Crystal, Symmetry, System, Theory, Remark, Result
Ge2SSe, Pmn21, -, r2SCAN+rVV10, -, length of lattice vector a 3.705 angstrom; lattice constant b 10.79 angstrom; c-axis length 4.500 angstrom; density ρ 4.730 g/cc; mean NN distance 2.479 angstrom
CuGeO2, -, sheet, GGA-PBE, -, mean NN distance 1.980 angstrom; height difference Δz between the highest and lowest atoms 1.380 angstrom; length of lattice vector a 3.779 angstrom; Ge-site bond length averaged over the 4 nearest neighbours 2.140 angstrom
Al1 Ga2 N3, P3m1, at 9 GPa, GLLB-SC, -, orientationally averaged effective hole mass (harmonic average) 0.677 m_0
Ti2N2O, Cmc21, "+1.5% uniaxial strain along [100], other dimensions held", DFT-LDA, -, strain energy Es 2.100 meV atom⁻¹; uniaxial normal stress (compression negative) 2.859 GPa
Fe1 O8 Tl2 V2, P4bm, -, r²SCAN, -, largest local magnetic moment (spin contribution) 3.270 μ_B
Ba2 Ga1 O6 Ta1, Fm-3m, -, HSEsol, -, computed bandgap 5.40 eV
Ag3 Ta1, Pm-3m, -, WC, -, "near-Fermi-level density of states (DOS, window half-width ≈ 0.2 eV) 1.851 states/eV per atom; average Fermi velocity 2.178 10⁵ m/s"
cotunnite-type CaH2, Pnma, -0.8% biaxial strain in the (010) plane, WC, doubtful, orientationally averaged effective hole mass (harmonic average) 1.882 m_0
Mn1 O8 Re1 Tl3, Cm, -, r²SCAN, -, magnetic moment 0.00 μ_B/atom
Bi1 Fe2 O6 Sc1, R3, no spin, GGA-PBEsol, -, length of lattice vector a 5.266 angstrom; c-axis length 12.94 angstrom; density ρ 7.400 g/cc; mean NN distance 1.974 angstrom
Co1 Ni2 Pd1, P-6m2, -, EAM (force field), -, elastic stiffness c44 44.13 GPa; Poisson's ratio from the Hill-averaged bulk and shear moduli 0.343; longitudinal acoustic velocity (polycrystalline average) 4.815 km s⁻¹; polycrystalline shear wave velocity 2.357 km s⁻¹; Debye characteristic temperature from elastic data 342.9 K
PbTiO2Se, P4/mmm, -, SevenNet-0 (machine-learned potential), -, formation energy per atom -1.60 eV atom⁻¹
ordered PbZr0.5Ti0.5O3, I4mm, -, GGA-PBE, -, formation energy per atom -2.44 eV atom⁻¹
titanium monofluoride, P63/mmc, at 10 GPa, GGA-PBE, doubtful: it includes the strain energy of another functional's geometry, enthalpy relative to the P42/mmc phase 83.98 meV atom⁻¹
NbNF, Pmn21, -, r²SCAN, -, "near-Fermi-level density of states (DOS, window half-width ≈ 0.2 eV) 0.301 states/eV per atom"
Si4 Ti3 W1, Pmm2, -4.5% uniaxial strain along [001], GGA-PBE, -, longest Ti–neighbour distance in the first coordination sphere 3.110 angstrom; average Poisson strain 1.679 %